DFT results

KTlSe3 (Cmc21), Sn substituting for Tl (Sn_Tl), 1/8 substitution; r2SCAN meta-GGA (remark: doubtful); substitutional energy: 0.84 eV
AgCu2Al4 (I4mm), Zn substituting for Cu (Zn_Cu) (next to 8 Al and 4 Cu), 1/10 substitution; HSE06 hybrid DFT; substitutional energy: 0.39 eV
Ga8Ge (C2/m), Sn substituting for Ga (Sn_Ga) (next to 8 Ga and 1 Ge), 1/24 substitution; HSE06 hybrid DFT (remark: doubtful); substitutional energy: 0.30 eV
V2WB6 (P6/mmm), Ti substituting for V, 1 in 6; SCAN (remark: doubtful: it includes the strain energy of another functional's geometry); substitutional energy: -1.20 eV
In2Si2O7 (C2/m), Ti substituting for In (Ti_In), 1/8 substitution; r2SCAN meta-GGA; substitutional energy: -2.89 eV
Al8C3N4 (R-3m), H substituting for C (H_C) (4-fold site), 1/9 substitution; r2SCAN meta-GGA; substitutional energy: 1.39 eV
monazite-type LaAsO4 (P21/c), Ge substituting for As (Ge_As), 1/4 substitution; HSE06 hybrid DFT (remark: doubtful: two programs disagree under PBEsol); substitutional energy: 1.75 eV
Nb3WV2C6 (Pm), Mo substituting for Nb (Mo_Nb) (site 3 of 3), 1/6 substitution; r2SCAN meta-GGA; substitutional energy: 1.47 eV
Rb3FeO3 (C2/m), N substituting for O (5-fold site), 1 in 12; HSE06 hybrid DFT; substitutional energy: 4.51 eV
BeZn3Te4 (P-4m2), Sb substituting for Te (next to 2 Be and 2 Zn), 1 in 16; PET-OMAD-S (machine-learned potential); substitutional energy: 1.29 eV
Cu2I3 (Cc), Ag substituting for Cu (site 2 of 2), 1 in 12; HSE06 hybrid DFT; substitutional energy: 0.13 eV
La6GeTe5 (C2/m), Br substituting for Te (Br_Te) (site 3 of 3), 1/15 substitution; vdW-DF (remark: doubtful: it includes the strain energy of another functional's geometry); substitutional energy: -0.06 eV
2H-NbSe2 (P63/mmc), Hf substituting for Nb (Hf_Nb), 1/8 substitution; DFT-LDA (remark: doubtful: it includes the strain energy of another functional's geometry); substitutional energy: -0.42 eV
Y2V2O7 (C2/m), N substituting for O (N_O) (site 3 of 3), 1/21 substitution; r2SCAN meta-GGA (remark: doubtful: the cells may differ in a second way, such as a distortion that only some of them made, so their differences needn't come from the stated change); substitutional energy: 3.18 eV
SnW2MoS8 (Pmm2), Ta substituting for W (Ta_W) (site 1 of 2), 1/4 substitution; r2SCAN+D3(BJ)-ATM; substitutional energy: -1.26 eV
Zr2TaRh (P4/mmm), Sn substituting for Ta (Sn_Ta), 1/8 substitution; HSE06 hybrid DFT (remark: doubtful: it includes the strain energy of another functional's geometry); substitutional energy: -0.97 eV